Calculated properties

Compound  Symmetry  System  Theory  Remark  Result
Rb2NaMnO4  P21/m  Tc substituting for Mn, 1 in 4  r²SCAN  doubtful: the run may have ended in a false, metastable or unconverged electronic or spin state  net spin magnetic moment per cell 8 Bohr magnetons
cesium copper sulfide CsCuS  Cmcm, orthorhombic  neutral S-on-Cu antisite defect (SCu), 36 atoms per supercell  HSE06  doubtful: the k-mesh, or the interpolation on it, may be too coarse  calculated largest E_g near the Fermi energy 2.601 eV
PbGe2Br6  R-3m, rhombohedral  neutral vacancy on the Ge sublattice (VGe), 36 atoms per supercell  r2SCAN+rVV10  doubtful: the cells may differ in a second way, such as a distortion that only some of them made, so their differences needn't come from the stated change  average outward displacement of the defect's nearest neighbors 0.048 Å; largest displacement magnitude among host-lattice atoms 0.278 Å
KBiSSe(11-20) surface  R3m, rhombohedral  film 8.3 angstroms in thickness  HSE06  -  average distance from each atom to its closest neighbor 2.735 Å; film thickness measured between the outermost atomic centers 6.970 Å; minimum nearest-neighbour distance 2.534 Å
Zn2OS  I-42d  (110) surface, 8.7 Å film  PBEsol  -  valence band maximum below the vacuum level 6.00 eV
Pd4Ag5 intermetallic  I4/mmm, tetragonal  (001) facet, film 4.0 angstroms in thickness  PBEsol  -  specific surface energy 1.49 J/m^2
Ti2AgAl5 intermetallic  P4/mmm, tetragonal  Hg-on-Al substitution (HgAl) (next to 8 Al and 4 Ti), sublattice concentration 1/20  PBEsol  -  density of electronic states g(E) within roughly 0.4 eV on either side of the Fermi level 0.421 states/eV per atom
AlB3P2As2  P3m1, trigonal  -  r²SCAN  -  ΔH_f -0.15 eV/atom